Ni4NaO8 (space group C2/m, monoclinic) | r²SCAN (remark: the magnetic order is undecided) | maximum magnetic moment on an individual atom: 0.82 Bohr magnetons | spontaneous magnetization: 0.08 T | energy by which FM order is favored over the best competing order: 0.0 meV per magnetic atom
cobaltic oxide (space group I-4m2, tetragonal) | r2SCAN+U+rVV10 | maximum magnetic moment on an individual atom: 2.68 Bohr magnetons | spontaneous magnetization: 0.00 T | energy by which FM order is favored over the best competing order: -299 meV per magnetic atom
Sn5Mn9Nb4TaZr (space group I-4, tetragonal) | r²SCAN | maximum magnetic moment on an individual atom: 3.56 Bohr magnetons | spontaneous magnetization: 0.85 T | magnitude of the spin polarization at the Fermi level: 4 % | energy by which FM order is favored over the best competing order: 64 meV per magnetic atom
Co8Mn4Ge3P (space group I4/mmm, tetragonal) | r²SCAN | maximum magnetic moment on an individual atom: 3.25 Bohr magnetons | spontaneous magnetization: 1.35 T | magnitude of the spin polarization at the Fermi level: 99 % | energy by which FM order is favored over the best competing order: 186 meV per magnetic atom